Computed values

1. ordered W0.125Mo0.875O3 [P1]: r²SCAN+U shear modulus 36 GPa, Young's modulus 80 GPa
2. Y4GaS3(01-15) surface [R-3m]: PBEsol work function 2.75 eV
3. ZnSiSb2 [I-42d], temperature: 300: r2SCAN lattice thermal conductivity in its best direction at 300 K by the Boltzmann equation in r2SCAN 20.92 W/(m K), mean lattice thermal conductivity with one isotope of each element at 300 K by the Boltzmann equation in r2SCAN 21.09 W/(m K), share of the heat-carrying phonons' scattering that is by four-phonon collisions at 300 K by the Boltzmann equation in r2SCAN 13.6 %, free path beyond which half of the heat is carried at 300 K by the Boltzmann equation in r2SCAN 412.7 nm, lattice thermal conductivity along a at 300 K by the Boltzmann equation in r2SCAN 20.92 W/(m K), lattice thermal conductivity along b at 300 K by the Boltzmann equation in r2SCAN 20.92 W/(m K)
4. CsLiWO4 [I-4]: HSE06 net magnetic moment 0.00 μB per atom
5. Hf5Si3B [P63/mcm], (21-30) surface: r2SCAN surface energy 2.15 J/m²
6. Ti2GeO6 [P42/mnm]: HSE06 calculated least direct gap 2.98 eV
7. Y4C2Se [R-3m]: r²SCAN, from the Fermi surface mean plasma frequency 2.42 eV
8. Ag2MgSiTe4 [I-42m]: r²SCAN+rVV10 shear modulus 14 GPa, Young's modulus 37 GPa